Simulation summary

We ran HSE on In2Al2N3As (Pm, #6) and found that its density of states within about 0.4 eV of the Fermi level is 0.073 states/eV per atom.
When In substituting for Ga in Ti2Ru3Ga (P-3m1) (1 in 6) is calculated with GGA-PBEsol, the density of states within about 0.4 eV of the Fermi level is 0.578 states/eV per atom.